Simulation summary

| Crystal | Space group | System | Theory | Remark | Result |
|---|---|---|---|---|---|
| yttrium nickel gallium carbide YNi₂Ga₂C | P4/mmm | - | HSE06 | - | calculated band-gap energy 0.0 eV |
| Co-In-Sn compound CoInSn₄ | P4/mmm | using the CoAuSn₄ cell parameters | r2SCAN | doubtful | mean density of states in a window of roughly ±0.2 eV centred on E_F 0.491 states/eV per atom |
| indium aluminum oxide InAlO₃ | P2₁/m | - | MACE-MPA-0 (machine-learned potential) | - | V/N 13 Å^3/atom |
| Cd₃In₂GaP₃Se₃ | Cm | - | rMS-RPBEl | - | CBM effective mass 0.07 m₀ |
| tin lead silicide Sn₂Pb₃Si₃ | R3m | - | r2SCAN | - | mean density of states in a window of roughly ±0.2 eV centred on E_F 0.413 states/eV per atom |
| Nb-W-Mo compound Nb₃W₂Mo | P2/m | +1.5% axial strain in the [001] direction | r2SCAN | - | maximum distance from W to its first-shell neighbors 3.299 Å; average strain perpendicular to the loading direction -0.529 % |
| Zn₂SeCl₂ | P3̄m1 | - | LDA | - | heat of formation -0.9 eV atom⁻¹ |
| ZrInSi2 | P4/mmm | - | PET-OMAD-S (machine-learned potential) | - | G_Hill 26.98 GPa; Young's modulus (Voigt–Reuss–Hill average) 74.56 GPa; C11 118.3 GPa; C12 113.0 GPa; C13 76.83 GPa; C33 177.9 GPa |
| LaBiRuAlO₆ | R3 | - | TPSS | doubtful: it includes the strain energy of another functional's geometry | heat of formation -2.2 eV atom⁻¹ |
| BeCd4S5 | I-4m2 | - | PBEsol | - | CBM effective mass 0.16 m₀ |
| zinc gallium tin arsenide ZnGa₂SnAs₄ | I4̄2m | - | EV93 | - | CBM effective mass 0.05 m₀ |
| niobium titanium silicide NbTiSi | P6̄2m | - | r²SCAN+rVV10 | - | heat of formation -0.7 eV atom⁻¹ |
| potassium thallium vanadium selenide K₂TlVSe₄ | I4̄2m | - | AM05 | - | CBM effective mass 1.18 m₀ |
| Cu-Ni compound Cu₃Ni | I4/mmm | using the Cu₃Al cell parameters | PBEsol | - | net magnetization 0.0 μB per atom |
| Mn-Rh-Pt-Ga compound MnRhPtGa | F4̄3m | using the MnRhPtAl cell parameters | HSE06 | without LO-TO splitting | highest phonon wavenumber at q = 0 (without LO–TO splitting) 248 cm-1 |
| Sr6SSe3Te2 | C2/m | on the lattice of Ba6SSe3Te2 | PBE0+SOC | - | calculated E_g (direct) 3.326 eV |